DFT results

Q: What does r2SCAN with the gap of G0W0@r2SCAN, with independent particles give for fluorite CdF2 [Fm-3m] (gap: G0W0, wavelength: 193, period: 100, width: 30, height: 150)?
A: The film RI at 193 nm is 1.67 and the film extinction coefficient at 193 nm is 0.00.

Q: What does r2SCAN with the gap of G0W0@r2SCAN, with independent particles give for Mg₂CdSe₃ [Cc, no. 9] (gap: G0W0, wavelength: 193, period: 100, width: 30, height: 150)?
A: The film RI at 193 nm is 2.81 and the film extinction coefficient at 193 nm is 1.13.